Task: estimate the PBEsol result for a (10-10) film of TiCrSb2 (about 14 Å thick, with P for the outermost Sb).
Answer: magnetic moment 0.58 μB per atom

Task: estimate the PBE+D3(BJ) result for a Cr atom occupying a Nb lattice site in NbWS2Se2 in P3m1 (1 out of 4).
Answer: lattice parameter along the a axis 3.260 Å, c 12.33 Å, ⟨d⟩ from the doped site to its 6 NNs 2.418 Å and change in cell volume per atom -1.623 %

Task: estimate the PET-OMat-S (machine-learned potential) result for a (100)-oriented rutile VO2 surface (slab thickness = 6.9 Å).
Answer: surface formation energy 1.04 J/m2

Task: estimate the PBEsol result for TeSe5 in C2.
Answer: G_Hill 19.82 GPa, VRH-averaged elastic modulus E 49.27 GPa, isotropic Poisson ratio (VRH) 0.243, vL (polycrystal) 3.188 km s⁻¹ and polycrystalline shear wave velocity 1.857 km s⁻¹